First-principles data

Formula & Symmetry & Theory & Net magnetic moment [μB per atom] \\
\hline
tetragonal HgK$_{4}$NiO$_{4}$ & #141 & r2SCAN+U & 0.0 \\